{"compound": "CoMgPtSi₂", "space_group": "Amm2, no. 38", "system": "(2,2) superlattice", "method": "DFT (r2SCAN)", "average distance from Co to its 4 nearest neighbors [Å]": 2.287}